Calculated properties

Task: estimate the HSE result for a vacancy–Ca defect pair (V_N–Ca_Al) in wurtzite aluminium nitride (charge +1, spin 1/2, about Cs symmetry, nucleus: N with 4 Al at 1.85 to 1.93 Å, 1.85 Å from the atom with the most spin, mean of 2 alike).
Answer: net p spin on the atom (in its PAW sphere) 0.013 electrons

Q: What does HSE give for N on B's site next to O on N's site in h-BN in P63/mmc (at the measured lattice, charge 0, spin 1/2, about Cs symmetry, nucleus: N with 2 N at 1.39 Å, part of the defect and with the most spin)?
A: The net p spin on the atom (in its PAW sphere) is 0.498 electrons.

Q: What does HSE give for substitutional Co on the Hf site in zircon-type hafnium(IV) silicate (charge -2, spin 3/2, about Cs symmetry, nucleus: O with 1 Si at 1.60 Å and 1 Hf at 2.03 Å, 2.33 Å from the atom with the most spin, mean of 2 alike)?
A: The net p spin on the atom (in its PAW sphere) is 0.017 electrons.

Task: estimate the HSE result for Os on Ga's site in wurtzite GaN in P63mc (charge +2, spin 1/2, about Cs symmetry, nucleus: N with 1 Os at 1.88 Å and 3 Ga at 2.02 to 2.06 Å, 1.88 Å from the atom with the most spin, mean of 2 alike).
Answer: net p spin on the atom (in its PAW sphere) 0.038 electrons

Task: estimate the HSE result for a La–C defect pair (La_Al–C_O) in alpha-aluminum(III) oxide (charge -1, spin 1/2, about C1 symmetry, nucleus: O with 4 Al at 1.84 to 2.04 Å, 2.68 Å from the atom with the most spin).
Answer: net p spin on the atom (in its PAW sphere) 0.026 electrons

Task: estimate the HSE result for Zr on Hf's site in HfO2 in Pca21 (charge -1, spin 1/2, about C1 symmetry, nucleus: O with 2 Hf at 2.02 to 2.07 Å and 1 Zr at 2.16 Å, 2.16 Å from the atom with the most spin) (remark: the electron may be partly the host's own).
Answer: net p spin on the atom (in its PAW sphere) -0.003 electrons

Q: What does HSE give for a vacancy–Al defect pair (V_O–Al_Y) in cubic yttrium sesquioxide in Ia-3, cubic (charge -1, spin 1/2, on the Y site with 6 O at a mean 2.28 Å, about C1 symmetry, nucleus: O with 4 Y at 2.25 to 2.34 Å, 4.35 Å from the atom with the most spin)?
A: The net p spin on the atom (in its PAW sphere) is 0.005 electrons.

Q: What does HSE give for a P–Mg defect pair (P_Si–Mg_Si) in β-trisilicon tetranitride in P6_3/m, hexagonal (charge 0, spin 1/2, about C1 symmetry, nucleus: N with 3 Si at 1.73 to 1.75 Å, 2.75 Å from the atom with the most spin)?
A: The net p spin on the atom (in its PAW sphere) is 0.020 electrons.